DFT results

HSE06 on r2SCAN+rVV10 geometries run on sphalerite-structure AlN:La (8.33 at.% of cations), unstressed, disorder represented by a single Al44La4N48 quasirandom cell (remark: not checked against measurements) finished: energy relative to the wurtzite phase = 48.9 meV per formula unit
HSE06 on r2SCAN+rVV10 geometries run on sphalerite-structure Ga0.75Sc0.25N:Y (4.17 at.% of cations), unstressed, disorder represented by a single Ga34Sc12Y2N48 quasirandom cell (remark: not checked against measurements) finished: energy relative to the wurtzite phase = 68.9 meV per formula unit